First-principles data

bare Ti(0001), surface Ti atom (bonded to 9 Ti, and to 2 Cl and Mo of the adsorbate; level with the adsorbate-free surface's top heavy atom; one of 2 alike) beside the adsorbed product of the step MoCl5 → MoCl4* + Cl*, coverage 0.84 per nm² by PBEsol ΔSCF on r2SCAN+rVV10 geometries (remark: its lab check passed, but had no case like this; the product may have lower forms) -> Ti 2p3/2 BE (vs. EF, one-point calibration to experiment) 453.67 eV, EB(Ti 2p3/2) − EB(substrate Ti 2p3/2) -0.06 eV
bare (001) surface of C54-TiSi2, surface Ti atom (bonded to 8 Si, and to O of the adsorbate; 0.2 Å above the adsorbate-free surface's top heavy atom) beside intact adsorbed MoOCl4, coverage = 0.64/nm2 by RPBE ΔSCF on r2SCAN+rVV10 geometries (remark: its lab check passed, but had no case like this; the thin slab distorts; the surface is metastable, as it has a lower form; partly dissociated, with a bond stretched by over 18%; its calibration, in a metal, may not carry over; at best metastable, as a reacted form is lower) -> Ti 2p3/2 BE (vs. EF, one-point calibration to experiment) 454.16 eV
hydroxylated anatase TiO2(001) slab with 4.7 terminally bound OH per nm² of surface, surface Ti atom (bonded to 5 O and H; 1.7 Å below the adsorbate-free surface's top heavy atom) beside intact adsorbed SiH2Cl2, coverage = 0.78/nm2 by r2SCAN ΔSCF on r2SCAN+rVV10 geometries (remark: its lab check passed, but had no case like this; the real surface's full reconstruction is left out; partly dissociated, with a bond stretched by over 18%; its calibration, in a metal, may not carry over; less sure for a transition metal in a compound) -> binding energy Eb of the titanium 2p3/2 level with respect to the vacuum level of the surface without adsorbates (calibrated to one measured line) 463.56 eV
metal-insulator-metal stack of monoclinic (010) HfO2 with (001) TiN electrodes and an additional oxygen dose of 7.5 × 10¹⁴ atoms/cm², Ti atom (bonded to 6 N at 1.96 to 2.34 Å; bonded to the added N; 0.3 Å into the electrode from the electrode's outer plane) at N on O's site (1.5 Å into the monoclinic HfO2(010) from the electrode's outer plane) in a stack by LAK ΔSCF on r2SCAN geometries (remark: atoms' shifts narrowly missed their lab check; one small model of the interface; includes a wider rearrangement of the stack) -> Fermi-level-referenced Ti 2p3/2 binding energy (calibrated with one measured line) 455.10 eV, Ti 2p core-electron binding energy (CEBE) minus its mean inside the electrode without the defect 0.08 eV